Calculated properties

Calculations on tetragonal Ca4Sn3O10 (space group I4/mmm, #139) with mBEEF yield a hole eff. mass (directional harmonic avg.) of 1.297 m_e.
With AK13, we obtain for rhombohedral ordered Mg0.8Zn0.2S (space group R3m, #160) (+1.5% [11-20] uniaxial strain) a hole eff. mass (directional harmonic avg.) of 0.891 m_e.
With MS-PBEl, we obtain for Ga4AlAs3Sb2 (space group Imm2) a hole eff. mass (directional harmonic avg.) of 0.080 m_e.
Calculations on monoclinic Mg3ZnSe3Te (space group Pm, #6) with DFT-r2SCAN yield a hole eff. mass (directional harmonic avg.) of 0.423 m_e.
Calculations on CaSn2S3 (space group P-3m1) with OFR2 yield a hole eff. mass (directional harmonic avg.) of 0.198 m_e.
With HLE17, we obtain for orthorhombic Cs2PdS2 (space group Immm, #71) (remark: doubtful) a hole eff. mass (directional harmonic avg.) of 1.668 m_e.
Calculations on trigonal CsMgIrCl6 (space group P312, #149) with SCAN+rVV10 (remark: doubtful) yield a hole eff. mass (directional harmonic avg.) of 3.383 m_e.
With DFT-r2SCAN, we obtain for orthorhombic Ba3HfTi2O9 (space group Amm2, #38) (-2.25% (010) biaxial strain) a hole eff. mass (directional harmonic avg.) of 1.276 m_e and an average in-plane stress (tensile positive) of -8.364 GPa.
Calculations on tetragonal ordered Sc0.6Al0.4N (space group I-4m2, #119) (lattice parameters set to Sc3Ga2N5 values) with DFT-r2SCAN yield a hole eff. mass (directional harmonic avg.) of 1.904 m_e.
With HSEsol, we obtain for orthorhombic In2O3 (space group Cmc21, #36) (-3% (001) biaxial strain) (remark: doubtful) a hole eff. mass (directional harmonic avg.) of 2.363 m_e.
Calculations on tetragonal Cs2InCl5 (space group P4/mmm, #123) (-1% [100] uniaxial strain) with DFT (LDA) (remark: doubtful) yield a hole eff. mass (directional harmonic avg.) of 1.756 m_e.
Calculations on orthorhombic InAl2As3 (space group Imm2, #44) (+1% [001] uniaxial strain) with DFT (LDA) yield a hole eff. mass (directional harmonic avg.) of 0.174 m_e, an energy difference ΔE with respect to the unstrained lattice of 0.507 meV per atom and a uniaxial normal stress (compression negative) of 0.687 GPa.
Calculations on PbCl2-type CdF2 (+3% (010) biaxial strain) with BLYP (remark: doubtful) yield a hole eff. mass (directional harmonic avg.) of 6.475 m_e.
Calculations on AuCl3 (space group P21/c) (at 2 GPa) with r²SCAN+D3(BJ) (remark: doubtful) yield a hole eff. mass (directional harmonic avg.) of 2.023 m_e.
With vdW-DF, we obtain for hexagonal KBaGeO3F (space group P-6m2, #187) (remark: doubtful) a hole eff. mass (directional harmonic avg.) of 1.726 m_e.
With DFT-PBEsol, we obtain for monoclinic Cs2PbZn2S4 (space group C2/m, #12) (+0.8% (001) biaxial strain) a hole eff. mass (directional harmonic avg.) of 1.142 m_e, a median optical transition energy E_med of 5.015 eV, an energy difference ΔE with respect to the unstrained lattice of 0.576 meV per atom and an average in-plane stress (tensile positive) of 0.507 GPa.
With rVV10, we obtain for rhombohedral BiAsSe3 (space group R3m, #160) (remark: doubtful: the gap is so narrow that the bands may be inverted) a hole eff. mass (directional harmonic avg.) of 0.267 m_e.
With GLLB-SC, we obtain for tetragonal AlBN2 (space group P-4m2, #115) (-1.5% (110) biaxial strain) (remark: doubtful) a hole eff. mass (directional harmonic avg.) of 0.918 m_e.
Calculations on tetragonal Cu2InBS4 (space group I-4, #82) with DFT-PBEsol (remark: doubtful) yield a hole eff. mass (directional harmonic avg.) of 0.443 m_e.
Calculations on KGaGeO4 (space group I-4) (-1% uniaxial strain along [110]) with DFT-r2SCAN (remark: doubtful) yield a hole eff. mass (directional harmonic avg.) of 4.190 m_e.
Calculations on ScPS2Se2 (space group P1) with DFT (LDA) yield a hole eff. mass (directional harmonic avg.) of 1.056 m_e.
Calculations on CdHg2ZnS4 (space group Ama2) with optB88-vdW yield a hole eff. mass (directional harmonic avg.) of 0.144 m_e.
With HLE17, we obtain for rhombohedral CsRhS2 (space group R-3m, #166) a hole eff. mass (directional harmonic avg.) of 1.278 m_e.
Calculations on orthorhombic Sr2CaMgCl8 (space group Cmmm, #65) with DFT-PBEsol yield a hole eff. mass (directional harmonic avg.) of 2.408 m_e.